At the DD-RSH-CAM level, S vacancy in TbSF (P4/nmm) (remark: further charges may be stable; 4f levels left out) shows an E(2+/1+) - E_VBM of 2.37 eV and an E_CBM - E(2+/1+) of 0.27 eV.

At the r²SCAN+rVV10 with HSE06 band edges level, I substituting for Te in sulvanite-type Cu3Te4V (P-43m) (remark: further charges may be stable) shows an E(0/1−) - E_VBM of 0.79 eV and an E_CBM - E(0/1−) of 0.31 eV.

At the r²SCAN with HSE06 band edges level, a vanadium antisite on the Bi site in tetragonal zircon BiO4V (I41/amd) shows an E(2+/1+) - E_VBM of 1.43 eV, an E_CBM - E(2+/1+) of 2.31 eV, an E(1+/0) - E_VBM of 1.95 eV, an E_CBM - E(1+/0) of 1.79 eV, an E(0/1−) - E_VBM of 2.78 eV and an E_CBM - E(0/1−) of 0.96 eV.

According to HSE, S substituting for P in trigonal CaIr2P2 (P3221) has an E(1+/1−) - E_VBM of 0.58 eV and an E_CBM - E(1+/1−) of 0.14 eV.

At the HSE level, a vacancy on the In sublattice in double perovskite InNbO6Sr2 (P21/c) shows an E(3+/1+) - E_VBM of 1.20 eV, an E(1+/0) - E_VBM of 1.47 eV and an E_CBM - E(1+/0) of 3.81 eV.

According to DD-RSH-CAM, a Se antisite on the Pb site in rocksalt PbSe (remark: further charges may be stable) has an E(2+/0) - E_VBM of 0.02 eV, an E_CBM - E(2+/0) of 0.51 eV, an E(0/2−) - E_VBM of 0.02 eV and an E_CBM - E(0/2−) of 0.50 eV.

According to r²SCAN, a complex of Ca substituting for La and a H interstitial defect in rhombohedral AlLaO3 (R-3c) has an E(0/2−) - E_VBM of 3.73 eV.

At the r²SCAN with HSE06 band edges level, Mn substituting for Sb in monoclinic O6SbSr2Y (P21/c) shows an E(2+/1+) - E_VBM of 0.03 eV, an E_CBM - E(2+/1+) of 5.74 eV, an E(1+/0) - E_VBM of 0.94 eV and an E_CBM - E(1+/0) of 4.83 eV.

According to r²SCAN+rVV10 with HSE06 band edges, a K interstitial defect in 2H-S2W has an E(1+/0) - E_VBM of 1.50 eV and an E_CBM - E(1+/0) of 0.08 eV.

At the r²SCAN with HSE06 band edges level, V vacancy in α-Mg2V2O7 (P21/c) (site 4e at 0.36 0.74 0.03) (remark: further charges may be stable) shows an E(3+/2+) - E_VBM of 0.80 eV and an E_CBM - E(3+/2+) of 3.98 eV.

At the HSE level, F on O's site next to F on O's site in ZrSiO4 (I41/amd) (remark: F_O–F_O(0) is lower with its parts further apart; the host may rearrange around F_O–F_O(0)) shows an E(2+/0) - E_VBM of 4.92 eV and an E_CBM - E(2+/0) of 1.55 eV.

At the HSE level, a vacancy on the S sublattice in monoclinic Cu2HgSSiTe3 (Cm) shows an E(0/1−) - E_VBM of 0.69 eV, an E_CBM - E(0/1−) of 0.09 eV, an E(1−/2−) - E_VBM of 0.78 eV and an E_CBM - E(1−/2−) of 0.00 eV.